First-principles data

Hg$_{4}$S$_{3}$Se (No. 156), on the lattice of Cd4S3Se by Stillinger-Weber (force field) → arithmetic mean of the Voigt and Reuss shear moduli 22.74 GPa, aggregate Young's modulus Y (VRH) 61.22 GPa, C11 98.54 GPa, C12 52.73 GPa, C13 47.81 GPa, C33 102.7 GPa